compound, case, theory, remark, result
a-TaO (atomic ratio Ta:O = 28.6:71.4), "Zr on the Ta site (ZrTa), avg. over sites", HSE06, this method missed its lab check; a learned potential made the glass, vertical level above valence band (charge 0 to -1) 2.64 eV; vertical level below conduction band (charge 0 to -1) 2.24 eV
amorphous Si3N4, "interstitial Cl, mean over sites", HSE06, this method missed its lab check in oxides; a learned potential made the glass; only 1 of 6 sites gave a value, vertical level above valence band (charge -1 to 0) 0.34 eV; vertical level below conduction band (charge -1 to 0) 3.57 eV